First-principles data

bare Mo(110), Mo(CO)6 adsorbed on a full inhibitor layer of trimethoxy(propyl)silane (bound by Si(nPr)(OMe)3 → SiC5H13O2* + CH2O* + ½ H2; 2.0 per nm²), 1.54 nm² cell by optB88-vdW//r²SCAN+rVV10 (remark: not checked against measurements) => molecular adsorption energy (negative if bound) -0.72 eV
bare copper(111), trichloro(cyclopentadienyl)hafnium adsorbed on a full inhibitor layer of aniline (bound by aniline → C6H6N* + ½ H2; 5.4 per nm²), in-plane cell area 1.48 nm² by optB88-vdW//r²SCAN+rVV10 (remark: not checked against measurements) => molecular adsorption energy (negative if bound) -0.60 eV
bare TiN(100) surface, tetrakis(dimethylamido)molybdenum adsorbed on a full inhibitor layer of acetic acid (bound by AcOH → C2H3O2* + ½ H2; 5.6 per nm²), less one molecule per cell,, in-plane cell area 1.78 nm² by optB88-vdW//r²SCAN+rVV10 (remark: not checked against measurements; its electronic state is in doubt) => molecular adsorption energy (negative if bound) -1.32 eV
amorphous SiO2 surface with an OH density of 4.1 nm⁻², Si2Cl6 adsorbed, in-plane cell area 1.45 nm² by ωB97M-V//r²SCAN+rVV10 (remark: not checked against measurements; one patch of a glass that a learned potential made; the slab has a lower form) => molecular adsorption energy (negative if bound) -0.84 eV
amorphous MoO3 with 4.1 OH/nm² (model of the native oxide on Mo), MoCl5 adsorbed on a full inhibitor layer of butanethiol (bound by BuSH + OH* → C4H9S* + H2O; 4.1 per nm²), less one molecule per cell,, in-plane cell area 1.46 nm² by r²SCAN+rVV10 (remark: not checked against measurements; one patch of a glass that a learned potential made) => molecular adsorption energy (negative if bound) -0.87 eV
amorphous HfO2 with 6.7 OH per nm², (3-aminopropyl)triethoxysilane adsorbed, 1.19 nm² cell by r²SCAN+rVV10 (remark: not checked against measurements; one patch of a glass that a learned potential made) => molecular adsorption energy (negative if bound) -2.09 eV
amorphous Al2O3 with 7.2 OH per nm², MoO2Cl2 adsorbed on a full inhibitor layer of aniline (bound by aniline + OH* → C6H6N* + H2O; 4.5 per nm²), less one molecule per cell,, 1.11 nm² cell by optB88-vdW//r²SCAN+rVV10 (remark: not checked against measurements; one patch of a glass that a learned potential made; the slab has a lower form) => molecular adsorption energy (negative if bound) -0.68 eV
amorphous Si3N4, surface groups: 4.3 NH2/nm² + 4.3 NH/nm², tris(tert-butoxy)(hydroxy)silane adsorbed, in-plane cell area 1.16 nm² by r²SCAN+rVV10 (remark: not checked against measurements; crowded by its periodic images; one patch of a glass that a learned potential made; the slab has a lower form) => molecular adsorption energy (negative if bound) -1.44 eV
(0001) surface of wurtzite CoO bearing 5.7 bridging OH groups per square nanometre, representing cobalt native oxide, bis(ethylcyclopentadienyl)ruthenium adsorbed on a full inhibitor layer of butanethiol (bound by BuSH + OH* → C4H9S* + H2O; 5.7 per nm²), less one molecule per cell,, in-plane cell area 1.40 nm² by rev-vdW-DF2//r²SCAN+rVV10 (remark: not checked against measurements; this method nearly closes the oxide's gap) => molecular adsorption energy (negative if bound) -0.52 eV
bare W(110), butylsilane adsorbed, 1.13 nm² cell by optB88-vdW//r²SCAN+rVV10 (remark: not checked against measurements) => molecular adsorption energy (negative if bound) -2.85 eV
bare Ru(0001), (cyclopentadienyl)tris(dimethylamido)hafnium adsorbed on a full inhibitor layer of butanal (bound by butanal → C4H7O* + ½ H2; 3.8 per nm²), 1.57 nm² cell by r²SCAN+rVV10 (remark: not checked against measurements) => molecular adsorption energy (negative if bound) -0.77 eV
Cu2O(100) with 5.6 bridging OH per nm² (a model of copper's native oxide), tetrakis(tert-butoxo)hafnium adsorbed, 1.43 nm² cell by optB88-vdW//r²SCAN+rVV10 (remark: not checked against measurements; crowded by its periodic images; includes a rearrangement of the surface) => molecular adsorption energy (negative if bound) -1.46 eV
hydroxylated monoclinic ZrO2(-111), with 4.5 bridging OH per nm², tetrakis(dimethylamido)zirconium adsorbed on a full inhibitor layer of (dimethylamino)trimethylsilane (bound by SiMe3(NMe2) + H* → SiC3H9* + C2H7N; 3.0 per nm²), 1.33 nm² cell by HSE06-D3(BJ)//r²SCAN+rVV10 (remark: not checked against measurements) => molecular adsorption energy (negative if bound) -0.80 eV
Si(100)-(2×1) with two H per dimer, one on each dimer atom, (dimethylamino)trimethylsilane adsorbed, in-plane cell area 1.18 nm² by optB88-vdW//r²SCAN+rVV10 (remark: not checked against measurements) => molecular adsorption energy (negative if bound) -0.61 eV
amorphous TiO2 surface with an OH density of 4.1 nm⁻², bis(ethylcyclopentadienyl)ruthenium adsorbed on a full inhibitor layer of bis(dimethylamino)dimethylsilane (bound by SiMe2(NMe2)2 + H* → SiC4H12N* + C2H7N; 2.0 per nm²), less one molecule per cell,, in-plane cell area 1.46 nm² by rev-vdW-DF2//r²SCAN+rVV10 (remark: not checked against measurements; one patch of a glass that a learned potential made) => molecular adsorption energy (negative if bound) -0.90 eV
amorphous WO3 slab with a surface OH density of 4.1 per nm², modeling the native oxide on tungsten, (cyclopentadienyl)trimethoxohafnium adsorbed, in-plane cell area 1.46 nm² by ωB97M-V//r²SCAN+rVV10 (remark: not checked against measurements; a structure isn't fully relaxed; one patch of a glass that a learned potential made; the adsorbed molecule has a nearly broken bond) => molecular adsorption energy (negative if bound) -1.99 eV
OH/H2O-terminated GaN(0001), with OH on 3/4 and H2O on 1/4 of the topmost Ga atoms, aniline adsorbed, in-plane cell area 1.05 nm² by HSE06-D3(BJ)//r²SCAN+rVV10 (remark: not checked against measurements; the polar slab has an unscreened field; the slab has a lower form) => molecular adsorption energy (negative if bound) -0.77 eV